crystal	space group	system	functional	remark	result
IrB3	P63/mmc	-	the Boltzmann equation for a metal (on r2SCAN's electron-phonon coupling, with PBEsol's spin-orbit correction)	-	electronic mean free path ℓ at T = 300 K from r²SCAN, with any spin–orbit coupling correction included 2.7 nm; intrinsic (phonon-limited) resistivity ρ_e-ph at T = 300 K (r²SCAN plus SOC correction, if any) 29.27 μΩ·cm; line resistivity at 8 nm linewidth and 300 K (square cross-section, r2SCAN with any spin-orbit coupling correction) 16.7 μΩ·cm; electron Drude lifetime τ_D at T = 300 K from r2SCAN, with spin–orbit correction if any 3.8 fs; resistivity anisotropy ρ_max/ρ_min 4.20; phonon contribution to the resistivity at T = 300 K along the best-conducting axis 14.41 μΩ·cm
Sr10Bi4O3	I4/mmm	element: Sr	a learned potential, harmonic, on a structure that the potential relaxed and DFT didn't	-	MLIP-predicted lowest ω_opt(Γ) (< 0 if imaginary) 30 cm-1; maximum phonon frequency at Γ from a machine-learned interatomic potential (no NAC) 289 cm-1; lowest cell-doubling zone-boundary phonon frequency (MLIP, imaginary modes shown as negative) -17 cm-1; most negative phonon frequency (MLIP, 0 if no imaginary modes) -17 cm-1; maximum phonon frequency (machine-learning potential) 345 cm-1
MnInAlS4	I-4	-	r2SCAN meta-GGA	-	volume per atom 23.2 Å3/atom
Hg2BeTe3	Cc	-	HSE06 hybrid DFT	-	theoretical smallest direct gap 1.10 eV; theoretical electronic band gap E_g with SOC included 0.82 eV
Ti8C4N3	C2/m	-	G0W0 from r2SCAN	-	G0W0 electron lifetime at 2 eV 6.4 fs; electron inelastic mean free path λ at 2 eV in the G0W0 approximation 1.6 nm; electron inelastic mean free path λ at 5 eV in the G0W0 approximation 0.4 nm; quasihole lifetime at 2 eV from one-shot GW 10.3 fs; inelastic mean free path (IMFP) of 2 eV holes from G₀W₀ 4.4 nm
Ti4GaC3	P63/mmc	-	phonons alone in r2SCAN, at 300 K	-	electronic mean free path ℓ at T = 300 K from r²SCAN, with any spin–orbit coupling correction included 13.4 nm; resistivity due to electron-phonon scattering at 300 K 19.20 μΩ·cm
silver aluminium telluride	I-42d	-	an optimally tuned hybrid (PBE-based)	-	tuned SR EXX fraction 34.7 %; ⟨r²⟩ − ⟨r⟩² of the Wannier function used for tuning 3.10 Å²
MgIrO4	P2/c	(110) surface	r2SCAN meta-GGA	-	E_surf 0.92 J/m²
Bi3ScMo2O12	C2/c	-	HSE06 hybrid DFT	-	HSE06 lattice thermal conductivity in the a direction at 300 K from the phonon BTE 1.40 W/(m K); lattice contribution to the thermal conductivity along b at 300 K (Boltzmann transport, HSE06 hybrid functional) 0.93 W/(m K); component of the lattice thermal conductivity tensor along c at 300 K (DFT-HSE06, BTE) 1.77 W/(m K); phonon mean free path at which the normalized cumulative κ_L reaches 0.5 (BTE with HSE06, T = 300 K) 9.7 nm; κ_L,avg (300 K, isotopically pure, BTE, HSE06) 1.33 W/(m K); Γ_4ph/Γ_total of heat-carrying modes (300 K, BTE, HSE06) 11.4 %
Ba3Pt2Zn2As4	C2/m	(30-1) surface	r2SCAN meta-GGA	perhaps lowered by a distortion	E_surf 0.54 J/m²
CuAs2O6	C2/m	-	HSE06 hybrid DFT	-	phonon mean free path at which the normalized cumulative κ_L reaches 0.5 (BTE with HSE06, T = 300 K) 44.2 nm; Γ_4ph/Γ_total of heat-carrying modes (300 K, BTE, HSE06) 11.0 %
Ta5Ga2C3	R-3m	-	r2SCAN, Reuss's bound at 300 K	-	B_R (300 K, r2SCAN) 220.6 GPa
Ge3Te4	C2/m	-	r2SCAN meta-GGA	-	volume per atom 32.2 Å3/atom
Co(C6H6O2N4S)2(NO3)2	P-1	(-111) surface	r2SCAN meta-GGA	perhaps lowered by a distortion	E_surf 0.11 J/m²
HfCu4Cd	F-43m	-	isotropic Eliashberg theory in r2SCAN	-	isotropic Eliashberg T_c (r2SCAN) 0.0 K
scheelite-type thorium orthogermanate	-	-	DD-RSH-CAM with spin-orbit coupling	-	theoretical band gap 7.42 eV
Ca2P2Se6	P21/c	(10-2) surface	r2SCAN meta-GGA	-	E_surf 0.26 J/m²
NdFe4Co	P-6m2	-	r2SCAN meta-GGA	-	mass density 7.73 g/cm^3; ΔE vs. competing phases 110 meV atom⁻¹; Fermi-level density of states 0.61 per eV per atom
Zr2Fe3Ge	P63/mmc	(20-23) surface	r2SCAN meta-GGA	-	E_surf 2.27 J/m²
Li2BaSiTe4	I-42m	-	r2SCAN meta-GGA	-	volume per atom 31.9 Å3/atom
MgZn3S4	P-43m	-	Boltzmann equation in r2SCAN+rVV10	-	Wigner coherence term as a fraction of the total lattice thermal conductivity at 300 K (r2SCAN, Boltzmann transport) 1.13 %; ratio of κ_L in the most conductive direction to that in the least conductive at 300 K (Boltzmann transport, r²SCAN) 1.00; 300 K lattice thermal conductivity (LTC) in the lowest-κ direction from r2SCAN Boltzmann transport calculations 20.88 W/(m K); average frequency-normalised phonon linewidth at 300 K (Boltzmann transport, r2SCAN) 1.41 %; Tr(κ_L)/3 at 300 K from DFT (r2SCAN) and the Boltzmann transport equation 20.88 W/(m K)
GaOsO4	I41md	-	r2SCAN meta-GGA	-	E_form -1.50 eV/atom
Y3InC	Pm-3m	-	r2SCAN meta-GGA	-	theoretical band gap 0.00 eV
Cd2SnGeP4	I-4	-	Boltzmann equation in r2SCAN+rVV10	-	Wigner coherence term as a fraction of the total lattice thermal conductivity at 300 K (r2SCAN, Boltzmann transport) 0.41 %; ratio of κ_L in the most conductive direction to that in the least conductive at 300 K (Boltzmann transport, r²SCAN) 1.11; 300 K lattice thermal conductivity (LTC) in the lowest-κ direction from r2SCAN Boltzmann transport calculations 12.33 W/(m K); average frequency-normalised phonon linewidth at 300 K (Boltzmann transport, r2SCAN) 0.57 %; Tr(κ_L)/3 at 300 K from DFT (r2SCAN) and the Boltzmann transport equation 13.24 W/(m K); average lattice thermal conductivity at 300 K for a grain size of 20 nm (r2SCAN+rVV10) 2.15 W/(m K)
La2Ni5B4	C2/m	-	r2SCAN meta-GGA	-	net spin moment 0.00 μB/atom
quartz-type aluminium arsenate	-	-	r2SCAN meta-GGA	-	r2SCAN phonon thermal conductivity in the a direction at 300 K from Boltzmann transport theory 3.23 W/(m K); b-axis lattice thermal conductivity at 300 K from the Boltzmann transport equation with r2SCAN 3.23 W/(m K); lattice thermal conductivity κ_L in the c direction at 300 K from the phonon BTE with the r2SCAN functional 6.76 W/(m K); phonon MFP at 50% of cumulative κ_L at 300 K from the Boltzmann transport equation with r2SCAN 28.9 nm; mean κ_lat at 300 K with no phonon–isotope scattering (r2SCAN phonon BTE) 4.41 W/(m K); four-phonon scattering rate of heat-carrying phonons normalized to their total rate at 300 K (Boltzmann equation, r2SCAN functional) 31.1 %
Y5Si3C	P63/mcm	(10-12) surface	r2SCAN meta-GGA	-	vacuum work function 3.29 eV
SrLa3Te4	Cmmm	-	the bands' velocities (r2SCAN, with PBEsol's spin-orbit correction)	-	r²SCAN intraband plasma frequency with spin-orbit coupling correction, if any 3.75 eV
Ba2SrY2Cu2PtO10	C2/m	temperature: 300	Boltzmann equation in the hybrid HSE06	-	mean frequency-normalised phonon linewidth at 300 K from HSE06 Boltzmann transport 2.31 %; HSE06 BTE fraction of phonon thermal conductivity arising from intermode tunneling at 300 K 13.36 %
Y12Pd6Al	Im-3	(110) surface	r2SCAN meta-GGA	-	E_surf 1.14 J/m²
α-VIr	Cmmm	-	r2SCAN meta-GGA	the magnetic order is undecided	net spin moment 0.00 μB/atom
HgCdBe2S4	I-42m	(101) surface	r2SCAN+rVV10	-	E_surf 0.67 J/m²